DFT results

Cd₄SSe₂Te (P3m1, No. 156), neutral Vac(Cd) center (next to 3 S and 1 Se), 32-atom cell | r²SCAN (remark: doubtful) | net spin moment of the cell 0.334 μB | largest spin moment on one atom 0.138 μB
B₆N₃Sb₂P (P31m, No. 157) | PBE+rVV10L (remark: doubtful: it includes the strain energy of another functional's geometry) | formation energy 0.46 eV/atom